Simulation summary

Within r2SCAN, Sr2MgWO6 [I4/m] (-3% biaxial strain in the (001) plane, other dimensions held) is found to have a strain energy of 24.86 meV atom⁻¹ and a mean in-plane stress σ_∥ (positive = tensile) of -11.59 GPa.

Within MACE-MPA-0 (machine-learned potential), ZrPtSi2 [Pmn21, #31] ((001) plane strained biaxially by +2.4%) is found to have a strain energy of 12.75 meV atom⁻¹ and a mean in-plane stress σ_∥ (positive = tensile) of 5.231 GPa.

PbSnSe2 [R-3m, #166] (+3.6% axial strain along [11-20] at fixed cross-section) was studied in PBEsol, where its strain energy equals 10.15 meV atom⁻¹ and its longitudinal stress in uniaxial tension (+) or compression (−) equals 3.161 GPa.

wurtzite indium(III) nitride ((0001) plane strained biaxially by +3%) was studied in MACE-MPA-0 (machine-learned potential), where its strain energy equals 19.03 meV atom⁻¹ and its mean in-plane stress σ_∥ (positive = tensile) equals 6.028 GPa.

Within rSCAN, B2NAs [P-4m2, #115] ((110) biaxial strain, ε_∥ = +1%, ε_⊥ = 0) is found to have a strain energy of 2.935 meV atom⁻¹ and a mean in-plane stress σ_∥ (positive = tensile) of 5.131 GPa.

Within PET-MAD-S 1.6 (machine-learned potential), wurtzite MgTe [P63mc] (-3% biaxial strain in the (10-10) plane) is found to have a strain energy of 9.938 meV atom⁻¹ and a mean in-plane stress σ_∥ (positive = tensile) of -1.573 GPa.

SnGeSi2O8 [Cmm2] (-1% uniaxial strain along [100]) was studied in rigid-ion Morse (force field), where its strain energy equals 1.173 meV atom⁻¹ and its longitudinal stress in uniaxial tension (+) or compression (−) equals -4.006 GPa.

Cd2Hg2S2TeSe [Pm, #6] (under uniaxial strain of +1.6% in the [001] direction) was studied in MACE-MPA-0+D3(BJ) (machine-learned potential), where its strain energy equals 0.747 meV atom⁻¹ and its longitudinal stress in uniaxial tension (+) or compression (−) equals 0.525 GPa.

Within PBE, Sr2CaO3 [P-3m1, #164] ((0001) plane strained biaxially by +2.4%) is found to have a strain energy of 10.32 meV atom⁻¹ and a mean in-plane stress σ_∥ (positive = tensile) of 4.196 GPa.

Within LDA, Sc2InGaO6 [R3, #146] ((0001) plane strained biaxially by +0.5%) is found to have a strain energy of 0.642 meV atom⁻¹ and a mean in-plane stress σ_∥ (positive = tensile) of 1.837 GPa.

zinc-blende CdS [F-43m] (-0.5% biaxial strain in the (110) plane) was studied in PBE, where its strain energy equals 0.405 meV atom⁻¹ and its mean in-plane stress σ_∥ (positive = tensile) equals -0.426 GPa.

Fe4Co [Fmmm, #69] (under uniaxial strain of +3% in the [100] direction) was studied in MEAM (force field), where its strain energy equals 3.318 meV atom⁻¹ and its longitudinal stress in uniaxial tension (+) or compression (−) equals 2.900 GPa.

Within CHGNet 0.3.0 (machine-learned potential), HfTiSi2 [Pmc21, #26] ((001) plane strained biaxially by -0.75%) is found to have a strain energy of 0.610 meV atom⁻¹ and a mean in-plane stress σ_∥ (positive = tensile) of -0.900 GPa.

Within LDA, HgZn3S3Te [Cm] (-1.5% uniaxial strain along [001]) (remark: doubtful: it includes the strain energy of another functional's geometry) is found to have a strain energy of -0.234 meV atom⁻¹.

GaAlAsSb [P3m1] (+3.6% uniaxial strain along [1-100], other dimensions held) was studied in PET-MAD-S 1.6 (machine-learned potential), where its strain energy equals 10.24 meV atom⁻¹ and its longitudinal stress in uniaxial tension (+) or compression (−) equals 3.403 GPa.

Within PBEsol, In4PAs3 [Pmm2, #25] ((001) plane strained biaxially by -1.2%) is found to have a strain energy of 1.944 meV atom⁻¹ and a mean in-plane stress σ_∥ (positive = tensile) of -0.955 GPa.